Calculated properties

Within rev-vdW-DF2//r2SCAN+rVV10, the reaction Zr(OCH3)* + 3 F* → Zr vacancy + ZrF3(OCH3)(g) at a top Zr atom (originally bonded to 6 F) on amorphous ZrF4 (1.39 nm² cell) (remark: not checked against measurements; one site of one small amorphous model) is found to have an etch product desorption energy of 2.72 eV.

The reaction Hf(hfac)2* + 2 F* → Hf vacancy + HfF2(hfac)2(g) at a top Hf atom (originally bonded to 6 F) on HfF4(-111) (1.78 nm² cell) was studied in r2SCAN+rVV10 (remark: not checked against measurements), where its etch product desorption energy equals 3.45 eV.